{"formula": "Ga2Al6P6BiSb", "sg": "Cm", "xc": "LDA", "remark": "doubtful: it includes the strain energy of another functional's geometry", "ΔH_mix relative to GaAl₃P₃Sb (P3m1) and GaAl₃P₃Bi (P3m1) [meV per atom]": 0.932}